Calculated properties

With r²SCAN+rVV10, we obtain for the trigonal PbCoO₆At(112̄0) surface (P312) (5.2 Å thick) an electron affinity χ of 5.5 eV. With HISS, we obtain for the tetragonal EuHBr(100) surface (P4/nmm) (8.1 Å thick) an ionization potential of 4.6 eV. With LDA, we obtain for orthorhombic Mg₂GeO₄ (Pbam) a hole effective mass mh* harmonically averaged over directions of 1.721 m_0. Calculations on the hexagonal RuLaMg(101̄0) surface (P6̄2m) (6.3 Å thick) with MACE-MPA-0 (machine-learned potential) yield a surface energy γ of 0.9 J m-2.